Computed values

At the DFT (PBEsol) level, Ir4Rh4Zn4AlIn3 (P-43m) shows a bulk modulus of 208 GPa.
At the GAM level, a neutral calcium vacancy defect (Vac(Ca)) (14-fold site) in CuPt₃Ca₃ (Cmcm, no. 63) (42-atom cell, chemical potentials of the pure elements) (remark: doubtful: it includes the strain energy of another functional's geometry) shows an E_f of 2.04 eV.
According to HSE06 hybrid DFT, the IrCuS₂(11-20) surface (R-3m, no. 166) (7.1 Å slab) has a calculated smallest direct gap of 1.200 eV.
According to TM, PdTi₄S₈ (C2/m, no. 12) has a D(E) averaged from about 0.4 eV below to about 0.4 eV above EF of 0.368 states/eV per atom.
According to HSE06 hybrid DFT, the (010) surface of PbCd2SeTe2 (Cm) (11.3 Å film) has a calculated smallest direct gap of 2.056 eV.
According to r2SCAN+D3(BJ), CdVTaBr₆ (Cm, no. 8) has an E_form of -1.06 eV atom⁻¹.
According to DFT (PBEsol), KPrTe4 (P4/nbm) has a net spin moment of 0.34 μB/atom.
At the HSE06 hybrid DFT level, the (110) surface of Mg2Au3Bi (P4/mmm) (4.7 Å film) shows a calculated E_gap of 0.00 eV.
At the DFT (PBEsol) level, the (001) surface of NbVSi (Pnma) (15.7 Å film) shows a vacuum work function of 4.30 eV.
At the r2SCAN-L level, sulfur-site arsenic (As(S)) (site 1 of 6) in Hf₂S₃Se (P3m1, no. 156) (As doping level: 16.7%) shows a calculated gap between the highest occupied and lowest unoccupied levels of 0.000 eV.
According to DFT (PBEsol), the GaNiRuMg(110) surface (F-43m, no. 216) (10.5 Å slab) has a surface energy of 1.77 J/m^2.
According to HSE06 hybrid DFT, ZnLiKTe₂ (C2/m, no. 12) has a calculated smallest direct gap of 2.376 eV.